First-principles data

| compound | space group | method | K_0 [GPa] |
|---|---|---|---|
| RuAuZn | P4/nmm | r²SCAN | 171 |